Simulation summary

According to r2SCAN meta-GGA, the (10-1) surface of Ta6C5 in C2/m has an E_vac − EF of 3.61 eV.

According to r2SCAN+D3, Rh2Pt3Bi2Sb4(0001) surface in P-3m1 has an E_vac − EF of 4.24 eV.

According to r2SCAN meta-GGA, the (110) surface of HfPd2 in I4/mmm has an E_vac − EF of 4.18 eV.

According to r2SCAN meta-GGA, the (103) surface of NiPd3 in P4/nmm has an E_vac − EF of 4.95 eV.

At the r2SCAN meta-GGA level, SrCu2Al3(11-21) surface in P6/mmm shows an E_vac − EF of 3.68 eV.

According to r2SCAN+rVV10, Os2TiSn(3 1 1) surface in Fm-3m has an E_vac − EF of 4.28 eV.

According to r2SCAN meta-GGA, the (001) surface of Ba2GaSnTaON2 in P4/nmm has an E_vac − EF of 1.44 eV.

According to r2SCAN meta-GGA, Pd4Hg3Cd(1 0 0) surface in I4/mmm has an E_vac − EF of 4.36 eV.

According to r2SCAN meta-GGA, tetragonal pentamolybdenum trisilicide(1 1 0) surface in I4/mcm has an E_vac − EF of 4.78 eV.

At the r2SCAN meta-GGA level, the (103) surface of V3Tc2 in I4/mmm shows an E_vac − EF of 4.30 eV.

According to r2SCAN meta-GGA, the (010) surface of NiCu4Ge in P21/m (no spin) has an E_vac − EF of 4.87 eV.

At the r2SCAN meta-GGA level, Pr2TiN3(1 0 -1) surface in C2/c shows an E_vac − EF of 2.34 eV.